Simulation summary

Crystal  Symmetry  Case  Method  Result
tetragonal CCoY  P4_2/mmc  -  DFT (r2SCAN)  r2SCAN work of adhesion to Al(111) 2.49 J/m^2; r2SCAN wetting ratio with Al(111) 1.318
monoclinic C2FeY2  C2/m  -  DFT (r2SCAN)  r2SCAN work of adhesion to Al(111) 1.64 J/m^2; interfacial energy with Al(111) (r2SCAN) 0.52 J/m^2; r2SCAN wetting ratio with Al(111) 0.868
hexagonal GaN2Ti3  P6_3/mmc  partner: Al(111), face: (0 0 1)  DFT (r2SCAN)  r2SCAN work of adhesion to Al(111) 4.24 J/m^2
Y2Fe2C3  C2/m  -  DFT (r2SCAN)  r2SCAN work of adhesion to Al(111) 1.64 J/m^2; interfacial energy with Al(111) (r2SCAN) 0.70 J/m^2; r2SCAN wetting ratio with Al(111) 0.871
tetragonal La2O2Te  I4/mmm  partner: Al(111), face: (0 0 1)  DFT (r2SCAN)  r2SCAN work of adhesion to Al(111) 0.19 J/m^2; r2SCAN wetting ratio with Al(111) 0.099; interfacial energy with Al(111) (r2SCAN) 1.46 J/m^2
orthorhombic CaCd2  Imma  -  DFT (r2SCAN)  r2SCAN work of adhesion to Al(111) 1.17 J/m^2; interfacial energy with Al(111) (r2SCAN) 0.39 J/m^2; r2SCAN wetting ratio with Al(111) 0.619
beta-Si2Th  -  -  DFT (r2SCAN)  r2SCAN work of adhesion to Al(111) 1.18 J/m^2; interfacial energy with Al(111) (r2SCAN) 0.71 J/m^2; r2SCAN wetting ratio with Al(111) 0.63